Computed values

[r2SCAN] CoAl2Si2 (space group C2/m), (010) surface, ending in CoAl2Si2 over CoAl2Si2: change in distance of the outermost Co atoms from the slab midplane on relaxation = -0.12 Å, change in distance of the outermost Al atoms from the slab midplane on relaxation = 0.05 Å
[r2SCAN] rhombohedral Li2(BH4)(NH2) (space group R-3), (11-20) surface, H termination above 2 H and Li: change in distance of the outermost H atoms from the slab midplane on relaxation = 0.03 Å
[r2SCAN] orthorhombic YWC2 (space group Pnma), (101) surface, Y termination above C and Y: change in distance of the outermost Y atoms from the slab midplane on relaxation = -0.22 Å
[r²SCAN+U] tetragonal Ti2VO6 (space group P4_2/mnm), (100) surface, 3 O termination above Ti2V: change in distance of the outermost O atoms from the slab midplane on relaxation = 0.06 Å